With r²SCAN, we obtain for Nb16Al4C12O in P63/mmc (no spin) a crystal density of 6.98 g cm⁻³, a cohesive energy of 7.15 eV/atom and a Fermi-level density of states of 0.27 per eV per atom.